Computed values

At the r²SCAN+rVV10 level, a single Co adatom on the Al_0.75Zr_0.25 top layer of Al(111) (remark: the adatom is metastable, as it's lower once it enters or rearranges the surface; functionals disagree on its spin; the added element's arrangement is assumed) shows a shortest interatomic distance to Al at the equilibrium adsorption site (lowest in energy) of 2.35 Å, an adatom height at the lowest-energy site, relative to the outermost atom of the clean surface of 1.40 Å and an abs(m<sub>s</sub>) of the adatom from Hirshfeld partitioning, lowest-energy adsorption site of 1.91 Bohr magnetons.